{"compound": "N on O's site near the interface of SiO2 on Si(001)", "system": "site in the amorphous SiO2 film, 0.5 Å off interface 2, CN = 2 (Si)", "method": "TASK", "remark": "one site in one model; shallow levels aren't counted", "stable charge across the gap of Si [e]": -1}